Simulation summary

BaSn(PO4)2 (space group C2/m)
functional: HSE06 hybrid DFT
net magnetic moment μ: 0.00 μB/atom